Crystal & Space group & System & Functional & Surface energy [J/m²] \\
\hline
CoGa3 & P42/mnm & (101) surface, no spin & r2SCAN & 1.2 \\
CuBeO2 & P42/mmc, no. 131 & (102)-oriented surface & r2SCAN & 1.3 \\